When Ga$_{2}$AlN$_{2}$Sb [Cm, #8] is calculated with DFT-r2SCAN (remark: without LO-TO splitting), the top optical phonon is 713 cm⁻¹.

When TaSi [I41md] is calculated with DFT-PBEsol (remark: without LO-TO splitting), the top optical phonon is 394 cm⁻¹.